Calculated properties

compound  system  functional  remark  fixed-geometry -1 → 0 level above the valence-band edge of 4H-SiC [eV]  reorganisation energy released in charge state 0 after vertical charge transition from -1 [eV]  mass-weighted structural difference between the equilibrium geometries in charge states 0 and -1 [amu^½ Å]
interstitial C near the interface of SiO2 on 4H-SiC(11-20)  4.7 Å into the amorphous SiO2 from interface 1, bonded to 2 O + 1 Si at charge +2, bonded to 1 O + 2 Si at charge -2  HSE06  one site in one model; includes a wider rearrangement of the stack; not converged with the cell's size; this method missed its lab check; includes rebonding  0.13  2.46  14.5